Calculated properties

compound; case; theory; remark; gas-phase electronic part of the Gibbs energy barrier at 25 °C [kJ/mol]; continuum solvation part of the Gibbs energy barrier at 25 °C [kJ/mol]; zero-point part of the Gibbs energy barrier at 25 °C [kJ/mol]; thermal enthalpy part of the Gibbs energy barrier at 25 °C [kJ/mol]; entropic (-TΔS) part of the Gibbs energy barrier at 25 °C [kJ/mol]
In–As bond cleavage in InCl2(H2O)-AsH2 (a cluster model of InAs) by HCl in aqueous solution; microsolvated by 3 additional H2O, c(preassociated etchant) = 1 mol/L, entering ligand first adds to the metal center; ωB97M-V/SMD//B3LYP-D4; "this method missed its lab check; the metal has fewer neighbors than in many solids, so may react far more easily than its film; the metal may hold too few waters; ωB97M-V's barriers on metals are below measured ones"; 70.8; -8.7; -12.9; -1.0; 2.8